Computed values

formula & symmetry & theory & remark & formation energy from the elements [eV atom⁻¹] \\
\hline
yttrium scandium silicide YScSi & I4/mmm, no. 139 & MACE-MPA-0 (machine-learned potential) & - & -0.67 \\
Cs4H4S2TeSe & Cm & r²SCAN+D3(BJ) & doubtful: it includes the strain energy of another functional's geometry & -0.86 \\
Ga2Al2NSb3 & R3m, no. 160 & GGA-PBEsol & - & 0.08 \\
ordered Ba0.5Sr0.5Au & P4/mmm, no. 123 & PET-OMat-S (machine-learned potential) & - & -0.72 \\
Zr4PdAg intermetallic & Cmmm, no. 65 & rev-vdW-DF2 & - & -0.30 \\
rubidium potassium magnesium hydride RbKMgH4 & I4mm, no. 107 & r²SCAN & - & -0.34 \\
Hf3C2N & I4/mmm & r²SCAN & - & -1.51 \\
copper gallium nitride Cu6Ga2N & Fm-3m, no. 225 & MS2 & - & 0.16 \\
indium gallium phosphide InGa2P3 & Pmm2, no. 25 & PET-MAD-S 1.6 (machine-learned potential) & - & -0.45 \\
Y2CuAgC & P4/mmm & MS-PBEl & - & -0.24 \\
In4Al3As2Bi5 & R3m, no. 160 & GGA-PBEsol & - & 0.03 \\
barium sodium nitride BaNaN & I4mm, no. 107 & SevenNet-l3i5 (machine-learned potential) & - & 0.33 \\